Calculated properties

## trigonal Hg2S2SeZn (P3m1)
PBE results
remark: without LO-TO splitting
highest Γ-point phonon frequency: 272 cm-1

## CoNiTe4 (P-3m1)
PBE results
remark: without LO-TO splitting
highest Γ-point phonon frequency: 226 cm-1